Within mBJ, α-Sr3P2O8 (R-3m) (+1.6% biaxial strain in the (0001) plane, other dimensions held) is found to have an electron band mass of 2.12 m_e.